First-principles data

Compound; Case; Method; Remark; lg θeq for molecular adsorption at 250 °C, with no reactions considered
a-SiO2 with an OH site density of 4.1 sites/nm²; "tricarbonyl(2,3-dimethylbutadiene)ruthenium adsorbed on a full inhibitor layer of bis(dimethylamino)dimethylsilane (bound by SiMe2(NMe2)2 + H* → SiC4H12N* + C2H7N; 2.1 per nm²), less one molecule per cell,, in-plane cell area 1.45 nm², pressure of the gas 10 Pa"; transition-state theory on optB88-vdW//r²SCAN+rVV10; "not checked against measurements; one patch of a glass that a learned potential made; the reference layer relaxed to a lower form; the slab has a lower form; with estimated vibrations"; -6.7